Simulation summary

compound	space group	case	method	remark	result
Hf0.5Zr0.5O2 in the tetragonal P42/nmc structure with S substituted on 1.56% of the anion sites	-	cell and ions relaxed to zero stress, single Hf16Zr16O63S SQS cell	PBEsol	the same calculation in r2SCAN+rVV10 missed its lab check; the tetragonal cell has distorted in this method	energy relative to the polar Pca21 phase 54.2 meV per formula unit
[NbO(O2)2(H2O)2]⁻ + H2O2 = [Nb(O2)3(H2O)2]⁻ + H2O (aqueous)	-	ligand, in any protonation state: peroxide	ωB97M-V/SMD//B3LYP-D4 with 12 explicit outer waters plus a DLPNO-CCSD(T) correction found without them	not checked against measurements, and ωB97M-V/SMD's mean absolute error on binding constants is 2.5 log units	log10 of the equilibrium constant at 25 °C 3.8
amorphous In-Ga-Zn-O (In:Ga:Zn = 1:3:2)	-	Ga atom (bonded to 4 O; 3.25 Å from the defect) at an O vacancy (charge 0; the missing O was bonded to 2 Ga and 1 Zn; nearest metals Ga at 1.7 Å, Ga at 1.7 Å, Zn at 2.8 Å, Ga at 3.2 Å and Ga at 3.3 Å)	r2SCAN	such values missed their lab check; a learned potential made the glass; the sign means little, as η is near 1	quadrupole coupling C_Q of ⁷¹Ga -7.7 MHz; field-gradient asymmetry η 0.93
monoclinic HfO2	-	N_i–Ti_Hf center, M_tot = 1 μ_B at q = +2, M_tot = 0 μ_B at q = +1	HSE06 + one-dimensional multiphonon theory	a lower electronic state was found; the host also self-traps holes; from an extrapolated curve; such values missed their lab check badly, and real capture can be far faster	direct multiphonon capture cross-section at 300 K (hole capture at charge +1) 2.5e-17 cm²; direct multiphonon capture cross-section at 150 K (hole capture at charge +1) 3.6e-18 cm²; direct multiphonon capture cross-section at 450 K (hole capture at charge +1) 5.5e-17 cm²; direct multiphonon capture coefficient at 300 K (hole capture at charge +1) 1.6e-10 cm³/s; activation energy of the capture cross-section near 300 K (hole capture at charge +1) 0.06 eV
hydroxylated α-cristobalite SiO2(101) (single silanols, 4.9 OH/nm²)	-	surface O atom (bonded to Si, and to V of the adsorbate; 0.3 Å below the adsorbate-free surface's top heavy atom) beside the adsorbed product of the step O-VCl3* + H2O → O-VCl2(OH)* + HCl (earlier: VCl4 binds at O-H and loses Cl as HCl), at a coverage of 0.61/nm²	r2SCAN+rVV10	the product may have lower forms	bond length O-Si 1.63 Å; bond length O-V (to the adsorbate) 1.76 Å
bare β-Si3N4 (0001) surface	-	Si atom (in C8H19N2Si; bonded to H and 2 N, and to N of the surface) of reacted SiH2(NHtBu)2 (split into C8H19N2Si (on N and Si), H (on Si) and 2 × H (on N)), at a coverage of 0.67/nm²	r2SCAN ΔSCF on r2SCAN+rVV10 geometries	its lab check passed, but had no case like this; the surface is metastable, as it has a lower form; other products may be lower	core-level Si 2p3/2 binding energy (from the vacuum level of the adsorbate-free surface, calibrated to one measured line) 107.11 eV; core-level Si 2p3/2 binding-energy shift (relative to the substrate's own line) 0.30 eV; initial-state part of the Si 2p3/2 shift (relative to the substrate's own line) 0.31 eV; final-state (screening) part of the Si 2p3/2 shift (relative to the substrate's own line) -0.01 eV
Ge(100) (2×1) dimer surface, one OH and one H per dimer, OH on the same-side atom of successive dimers	-	reaction O-H* + InMe3 → O-InMe2* + CH4 (first ligand exchange), 1.28 nm² surface cell	transition-state theory on rev-vdW-DF2//r2SCAN+rVV10	r2SCAN+rVV10 missed its lab check on barriers	log10 of the rate of crossing the barrier in s⁻¹ (from the gas at 1 Torr, per free site, 100 °C) 2.0; log10 of the rate of crossing the barrier in s⁻¹ (from the gas at 1 Torr, per free site, 200 °C) 1.5; log10 of the rate of crossing the barrier in s⁻¹ (from the gas at 1 Torr, per free site, 300 °C) 1.2; log10 of the rate of crossing the barrier in s⁻¹ (from the gas at 1 Torr, per free site, 400 °C) 1.0; log10 of the rate constant of crossing the barrier in s⁻¹ (from the adsorbed state, 100 °C) 4.5; log10 of the rate constant of crossing the barrier in s⁻¹ (from the adsorbed state, 200 °C) 6.4
reduction of aqueous [WF4(OH)(H2O)] by one electron and one H⁺ to give [WF4(H2O)2]	-	-	ωB97M-V/SMD//B3LYP-D4 with no outer waters	this method missed its lab check; the method's mean absolute error on like measurements is 0.49 V	standard reduction potential vs SHE -0.24 V
amorphous InGaO_x (In/Ga = 2/1)	-	In atom (neighbours O at 2.07, 2.12, 2.15, 2.24 and 2.36 Å; nearest metal Ga at 2.97 Å; 2.45 Å from the defect) at an O vacancy holding one H (charge 0; as H on metal; the missing O was bonded to 2 In and 2 Ga; nearest metals In at 1.8 Å, Ga at 2.1 Å, In at 2.5 Å, Ga at 2.9 Å and In at 3.0 Å)	r2SCAN	not checked against measurements; a learned potential made the glass; it may ionize in a larger cell; this method's Ga and In couplings were 30 to 70% too small in two measured radicals; the isotropic part lacks core polarization; this form is never the stable one in HSE06	isotropic ¹¹⁵In hyperfine coupling 1102 MHz; principal ¹¹⁵In hyperfine value (smallest in size) 1048 MHz; principal ¹¹⁵In hyperfine value (middle in size) 1050 MHz; principal ¹¹⁵In hyperfine value (largest in size) 1209 MHz
Al	Fm-3m	randomly distributed Co_Al substitutional defects, c = 12.0/100 per lattice site, FM starting guess	PBEsol	-	density of states at the Fermi level 0.42 states/(eV atom)
RuAl	Pm-3m	vacancy-mediated Sb diffusion, Al-site substitutional–vacancy pair, vacancy also on the Al site	optB86b-vdW on r2SCAN geometries	the same calculation in r2SCAN missed its lab check; a structure wasn't relaxed in its final electronic state; the vacancy wasn't relaxed in its final electronic state	activation energy of diffusion at a fixed vacancy concentration 2.91 eV
HfB2	P6/mmm	vacancy-mediated Pt diffusion, Hf-site species + V_Hf pair, chemical-potential range cut off by elemental precipitation or spontaneous vacancies, stability against other compounds not imposed	PBEsol on r2SCAN geometries	the same calculation in r2SCAN missed its lab check; may not be converged with the cell's size; an upper bound; diffusion in real samples may be far faster	activation energy of diffusion with equilibrium vacancies (Hf-rich) 9.64 eV; activation energy of diffusion with equilibrium vacancies (B-rich) 6.41 eV